First-principles data

ωB97M-V//ωB97X-D3(BJ) gives the gas-phase dissociative electron attachment e⁻ + SeMe(OtBu) → Se(OtBu) + CH3⁻ (remark: not checked against measurements) a thermochemical threshold at 0 K of 2.44 eV.
ωB97M-V//ωB97X-D3(BJ) gives dissociative electron attachment to Pt(OH)(acetylacetonate) in the gas phase, giving Pt(OH)⁻ + the neutral acetylacetonyl radical (acac: acetylacetonato) (remark: not checked against measurements) a thermochemical threshold at 0 K of 1.72 eV.
r2SCAN-D4//ωB97X-D3(BJ) predicts that the gas-phase ion-pair formation e⁻ + GaCl2(iPr-amd) → GaCl2⁻ + iPr-amd⁺ (rearranged) + e⁻ (iPr-amd: N,N'-diisopropylacetamidinato) (remark: not checked against measurements) has a thermochemical threshold at 0 K of 6.81 eV.
PBE0-D3(BJ)//ωB97X-D3(BJ) gives the gas-phase dissociative ionization e⁻ + YCl3(py) → YCl2(py)⁺ (rearranged) + Cl + 2 e⁻ (py: pyridine) (remark: not checked against measurements) a thermochemical threshold at 0 K of 10.78 eV.
r2SCAN-D4//ωB97X-D3(BJ) predicts that the gas-phase ion-pair formation e⁻ + ZrPh(OMe)3 → ZrPh(OMe)2⁺ (rearranged) + OCH3⁻ + e⁻ (remark: not checked against measurements) has a thermochemical threshold at 0 K of 8.99 eV.
r2SCAN-D4//ωB97X-D3(BJ) predicts that the gas-phase dissociative ionization e⁻ + Co(CO)2(NO)(NMe3) → Co(CO)(NO)(NMe3)⁺ + CO + 2 e⁻ (remark: not checked against measurements) has a thermochemical threshold at 0 K of 8.49 eV.
B2GP-PLYP-D3(BJ)//ωB97X-D3(BJ) predicts that the gas-phase dissociative ionization e⁻ + VCp(OH) → VCp + OH⁺ + 2 e⁻ (remark: not checked against measurements) has a thermochemical threshold at 0 K of 18.37 eV.
B2GP-PLYP-D3(BJ)//ωB97X-D3(BJ) predicts that the gas-phase dissociative ionization e⁻ + TiCl(NMe2)2 → TiCl(NMe2) + NMe2⁺ (rearranged) + 2 e⁻ (remark: not checked against measurements) has a thermochemical threshold at 0 K of 9.36 eV.
ωB97M-V//ωB97X-D3(BJ) predicts that the gas-phase dissociative electron attachment e⁻ + Ti(NCO)(NMe2)3 → Ti(NMe2)3 + NCO⁻ (remark: not checked against measurements) has a thermochemical threshold at 0 K of 1.32 eV.
CCSD(T)//ωB97X-D3(BJ) predicts that the gas-phase dissociative electron attachment e⁻ + C5Me5H → C9H13 (SMILES CC1=C(C)C(C)=C(C)[CH]1) + CH3⁻ (parent molecule: pentamethylcyclopentadiene) (remark: not checked against measurements) has a thermochemical threshold at 0 K of 2.89 eV.
CCSD(T)//ωB97X-D3(BJ) predicts that the gas-phase dissociative ionization e⁻ + TeCl(OSiMe3) → TeCl⁺ + OSiMe3 + 2 e⁻ (remark: not checked against measurements) has a thermochemical threshold at 0 K of 11.80 eV.
B2GP-PLYP-D3(BJ)//ωB97X-D3(BJ) predicts that the gas-phase dissociative ionization e⁻ + Ru(acac)2(cod) → Ru(acac)2 + cod⁺ + 2 e⁻ (acac: acetylacetonato, cod: 1,5-cyclooctadiene) (remark: not checked against measurements) has a thermochemical threshold at 0 K of 11.09 eV.
ωB97M-V//ωB97X-D3(BJ) predicts that the gas-phase dissociative ionization e⁻ + MnCp(CO)(N2) → Mn(CO)(N2)⁺ + Cp + 2 e⁻ (remark: not checked against measurements; a ground state's spin is unsure) has a thermochemical threshold at 0 K of 9.53 eV.
B2GP-PLYP-D3(BJ)//ωB97X-D3(BJ) gives the gas-phase dissociative ionization e⁻ + SnCl3(NMe2) → SnCl3 + NMe2⁺ (rearranged) + 2 e⁻ (remark: not checked against measurements) a thermochemical threshold at 0 K of 8.27 eV.
B2GP-PLYP-D3(BJ)//ωB97X-D3(BJ) predicts that the gas-phase ion-pair formation e⁻ + Nb(SiMe3)F4 → Nb(SiMe3)F3⁺ (rearranged) + F⁻ + e⁻ (remark: not checked against measurements; a ground state's spin is unsure) has a thermochemical threshold at 0 K of 9.08 eV.
r2SCAN-D4//ωB97X-D3(BJ) predicts that the gas-phase dissociative ionization e⁻ + BMe2(dmae) → BMe(dmae)⁺ + CH3 + 2 e⁻ (dmae: 2-dimethylaminoethoxo) (remark: not checked against measurements) has a thermochemical threshold at 0 K of 7.61 eV.
PBE0-D3(BJ)//ωB97X-D3(BJ) gives the gas-phase ion-pair formation e⁻ + Hf(SiH3)(NMe2)3 → Hf(SiH3)(NMe2)2⁺ + NMe2⁻ + e⁻ (remark: not checked against measurements) a thermochemical threshold at 0 K of 9.53 eV.
B2GP-PLYP-D3(BJ)//ωB97X-D3(BJ) predicts that the gas-phase dissociative electron attachment e⁻ + VCl3(OSiMe3) → VCl2(OSiMe3) + Cl⁻ (remark: not checked against measurements) has a thermochemical threshold at 0 K of -0.10 eV.
CCSD(T)//ωB97X-D3(BJ) predicts that the electron-impact fragmentation of TaCl₅(PH₃) gas into the cation TaCl₄(PH₃)⁺ and the atomic anion Cl⁻ (remark: not checked against measurements) has a thermochemical threshold at 0 K of 6.94 eV.
ωB97M-V//ωB97X-D3(BJ) predicts that the gas-phase dissociative electron attachment e⁻ + AsH(NEtMe)2 → As(NEtMe)2⁻ + H (remark: not checked against measurements) has a thermochemical threshold at 0 K of 1.98 eV.
B2GP-PLYP-D3(BJ)//ωB97X-D3(BJ) gives the gas-phase ion-pair formation e⁻ + IrCp(NCMe) → Ir(NCMe)⁺ + Cp⁻ + e⁻ (NCMe: acetonitrile) (remark: not checked against measurements) a thermochemical threshold at 0 K of 10.12 eV.
B2GP-PLYP-D3(BJ)//ωB97X-D3(BJ) predicts that the gas-phase dissociative ionization e⁻ + SnCl3(hfac) → SnCl2(hfac)⁺ + Cl + 2 e⁻ (hfac: hexafluoroacetylacetonato) (remark: not checked against measurements) has a thermochemical threshold at 0 K of 10.87 eV.
ωB97M-V//ωB97X-D3(BJ) gives the gas-phase dissociative electron attachment e⁻ + BMe2Ph → BMe2⁻ + Ph (remark: not checked against measurements) a thermochemical threshold at 0 K of 4.98 eV.
B2GP-PLYP-D3(BJ)//ωB97X-D3(BJ) gives the gas-phase dissociative ionization e⁻ + YEt2(OH) → YEt2⁺ + OH + 2 e⁻ (remark: not checked against measurements) a thermochemical threshold at 0 K of 10.68 eV.
r2SCAN-D4//ωB97X-D3(BJ) gives the gas-phase dissociative electron attachment e⁻ + CoCp(NMe3) → CoCp⁻ + NMe3 (remark: not checked against measurements; a structure keeps a stray imaginary mode) a thermochemical threshold at 0 K of 0.58 eV.
r2SCAN-D4//ωB97X-D3(BJ) predicts that the gas-phase dissociative electron attachment e⁻ + ScCl3(NMe3) → ScCl3⁻ + NMe3 (remark: not checked against measurements) has a thermochemical threshold at 0 K of -0.03 eV.
PBE0-D3(BJ)//ωB97X-D3(BJ) predicts that the gas-phase dissociative ionization e⁻ + TiCl3(dmp) → TiCl2(dmp) + Cl⁺ + 2 e⁻ (dmp: 3-dimethylaminopropyl) (remark: not checked against measurements) has a thermochemical threshold at 0 K of 16.53 eV.
B2GP-PLYP-D3(BJ)//ωB97X-D3(BJ) predicts that the gas-phase ion-pair formation e⁻ + SnCl3(hfac) → SnCl2(hfac)⁺ + Cl⁻ + e⁻ (hfac: hexafluoroacetylacetonato) (remark: not checked against measurements) has a thermochemical threshold at 0 K of 7.37 eV.
r2SCAN-D4//ωB97X-D3(BJ) gives the gas-phase ion-pair formation e⁻ + PMe2(SiMe3) → PMe2⁻ + SiMe3⁺ + e⁻ (remark: not checked against measurements) a thermochemical threshold at 0 K of 8.66 eV.
PBE0-D3(BJ)//ωB97X-D3(BJ) gives the gas-phase dissociative electron attachment e⁻ + BMe2(SiMe3) → BMe2 + SiMe3⁻ (remark: not checked against measurements) a thermochemical threshold at 0 K of 2.76 eV.
ωB97M-V//ωB97X-D3(BJ) gives the gas-phase dissociative electron attachment e⁻ + BMe2(hfac) → BMe2⁻ + hfac (hfac: hexafluoroacetylacetonato) (remark: not checked against measurements) a thermochemical threshold at 0 K of 5.62 eV.
ωB97M-V//ωB97X-D3(BJ) predicts that the gas-phase dissociative electron attachment e⁻ + W(vtms)(CO)4 → W(vtms)(CO)3⁻ (rearranged) + CO (vtms: vinyltrimethylsilane) (remark: not checked against measurements) has a thermochemical threshold at 0 K of 0.03 eV.